Calculated properties

Ga1 Mg4 Sn2 [#139] by DFT (r2SCAN) → nearest neighbours (Mg–Ga) 3.00 Å, nearest neighbours (Mg–Sn) 3.00 Å